Calculations on Nb_W (next to 6 O) in WOSe [P6̄m2] (dopant: Nb, 12.5%) with r²SCAN yield a calculated largest energy gap near the Fermi level of 0.305 eV and a calculated energy gap between occupied and unoccupied states of 0.000 eV.